formula  case  theory  remark  result
bare, unpassivated (001) surface of the monoclinic polymorph of HfO2  surface Hf atom (bonded to 5 O, and to F and C of the adsorbate; 1.4 Å below the adsorbate-free surface's top heavy atom) beside reacted hexafluorobutadiene (split into C4F4 (on Hf and O) and 2 × F (on Hf)), θ = 0.95 nm⁻²  HSE06 ΔSCF on r2SCAN+rVV10 geometries  its lab check passed, but had no case like this; the surface is metastable, as it has a lower form; its calibration, in a metal, may not carry over; other products may be lower; less sure for a transition metal in a compound  core-level Hf 4f7/2 binding energy (from the vacuum level of the adsorbate-free surface, calibrated to one measured line) 22.40 eV
adsorbate-free Ru (0001) facet  Hf atom (bonded to H and 8 C, and to 4 Ru of the surface) of intact adsorbed HfCp2Me2, θ = 0.99 nm⁻²  r2SCAN ΔSCF on r2SCAN+rVV10 geometries  its lab check passed, but had no case like this; partly dissociated, with a bond stretched by over 18%; its calibration, in a metal, may not carry over; less sure for a transition metal in a compound  core-level Hf 4f7/2 binding energy (from the Fermi level, calibrated to one measured line) 15.38 eV
fluorinated β-Ga2O3(010) with 2.9 terminal and 8.7 bridging F per nm²  Hf atom (in Cl3Hf; bonded to 3 Cl, and to 3 F of the surface) of reacted HfCl4 (split into Cl3Hf (on F and Ga) and Cl (on Ga)), θ = 0.73 nm⁻²  PBEsol ΔSCF on r2SCAN+rVV10 geometries  its lab check passed, but had no case like this; the surface is metastable, as it has a lower form; its calibration, in a metal, may not carry over; other products may be lower; less sure for a transition metal in a compound  core-level Hf 4f7/2 binding energy (from the vacuum level of the adsorbate-free surface, calibrated to one measured line) 23.79 eV
OH-terminated m-ZrO2(001) (7.5 bridging OH nm⁻²)  Hf atom (in C7H12HfNO; bonded to O, N and 5 C, and to 3 O of the surface) of the adsorbed product of the step O-Hf(C5H5)(NMe2)2* + H2O → O-Hf(C5H5)(NMe2)(OH)* + HNMe2 (earlier: HfCp(NMe2)3 binds at O-H and loses NMe2 as HNMe2), θ = 0.93 nm⁻²  PBEsol ΔSCF on r2SCAN+rVV10 geometries  its lab check passed, but had no case like this; its calibration, in a metal, may not carry over; the product may have lower forms; less sure for a transition metal in a compound  core-level Hf 4f7/2 binding energy (from the vacuum level of the adsorbate-free surface, calibrated to one measured line) 21.13 eV
clean InP(110)  Hf atom (bonded to 4 N, and to P of the surface) of intact adsorbed Hf(NMe2)4, θ = 0.68 nm⁻²  HSE06 ΔSCF on r2SCAN+rVV10 geometries  its lab check passed, but had no case like this; its calibration, in a metal, may not carry over; less sure for a transition metal in a compound  core-level Hf 4f7/2 binding energy (from the vacuum level of the adsorbate-free surface, calibrated to one measured line) 20.75 eV